First-principles data

crystal & symmetry & functional & long-wavelength index of refraction & ε_inf & real part of the complex refractive index at 589 nm & birefringence in the long-wavelength limit & refractive-index anisotropy at 589 nm & E_onset (direct absorption, α = 1/μm) [eV] \\
\hline
CsHgIrF6 & P312 & r²SCAN shifted to the HSE06 gap & 1.72 & 2.97 & 1.99 & 0.278 & 0.618 & 2.32 \\